First-principles data

InAgSe₂ (space group R3̄m), indium-site calcium, 14.3% Ca doping by optB88-vdW => calculated electronic gap between occupied and empty levels 0.000 eV